Computed values

AcNaPb2SSe3 [Imm2, #44] was studied in hybrid DFT (HSE06), where its E_mix (ref. NaAcPb2S4 and NaAcPb2Se4, both I-4m2) equals 0.379 meV per atom.